Q: What does r2SCAN give for Ag<sub>2</sub>GeTe<sub>2</sub>S in Cmc2<sub>1</sub>, no. 36?
A: The shear modulus is 13 GPa and the Young's modulus is 36 GPa.

Q: What does r2SCAN+rVV10 give for Tb<sub>2</sub>TeS<sub>2</sub> in Immm, no. 71?
A: The shear modulus is 25 GPa and the Young's modulus is 64 GPa.

Task: estimate the r2SCAN+rVV10 result for ordered Sb<sub>2</sub>Se<sub>1.5</sub>S<sub>1.5</sub> in Pmc2<sub>1</sub>, no. 26.
Answer: shear modulus 16 GPa and Young's modulus 42 GPa

Q: What does r2SCAN give for La<sub>4</sub>Cu<sub>3</sub>Sb<sub>8</sub> in I-42m, no. 121?
A: The shear modulus is 33 GPa and the Young's modulus is 85 GPa.